Simulation summary

Q: What does vdW-DF-cx give for Hf2Ru(110) (P4/mmm, no. 123) (9.1 Å thin film)?
A: The electronic DOS in a window of about ±0.2 eV centered on the Fermi energy is 0.729 states/eV per atom.

Q: What does rMS-RPBEl give for NbPdSi(010) (Pnma, no. 62) (3.7 Å thin film)?
A: The electronic DOS in a window of about ±0.2 eV centered on the Fermi energy is 0.752 states/eV per atom.